{"formula": "CdO", "sg": "P3m1", "case": "electrons", "xc": "r²SCAN + spin-orbit coupling", "remark": "The undoped crystal's own electrons and holes change the coefficient by 10 μV/K or more up to 10¹⁸ per cm³ at 300 K, up to 10¹⁸ at 600 K and up to 10¹⁹ at 900 K, and the second set's often at heavier doping and lower temperature too. Those values hang on the gap, and on giving electrons and holes the same relaxation time. r2SCAN usually makes a gap too narrow. HSE06 gives these bands a gap of 1.04 eV", "highest power factor over relaxation time (900 K) [×10¹⁰ W/(m K² s)]": 5.4}
{"formula": "TiRhBi", "sg": "F-43m", "case": "hole transport", "xc": "HSE06 + spin-orbit coupling", "highest power factor over relaxation time (300 K) [×10¹⁰ W/(m K² s)]": 11, "highest power factor over relaxation time (600 K) [×10¹⁰ W/(m K² s)]": 37, "highest power factor over relaxation time (900 K) [×10¹⁰ W/(m K² s)]": 70}
{"formula": "AgCu₂SbSe₄", "sg": "I-42m", "case": "hole transport", "xc": "HSE06 + spin-orbit coupling", "highest power factor over relaxation time (with a coefficient of at least 100 microvolt per K, 300 K) [×10¹⁰ W/(m K² s)]": 6.9, "highest power factor over relaxation time (with a coefficient of at least 100 microvolt per K, 600 K) [×10¹⁰ W/(m K² s)]": 33}
{"formula": "H-phase Ti₂CS", "case": "mobile electrons", "xc": "r²SCAN + spin-orbit coupling", "remark": "The undoped crystal's own electrons and holes change the coefficient by 10 μV/K or more up to 10²¹ per cm³ at 300 K, up to 10²¹ at 600 K and up to 10²¹ at 900 K, and the second set's often at heavier doping and lower temperature too. Those values hang on the overlap, and on giving electrons and holes the same relaxation time. r2SCAN can close a real gap", "highest power factor over relaxation time (300 K) [×10¹⁰ W/(m K² s)]": 10}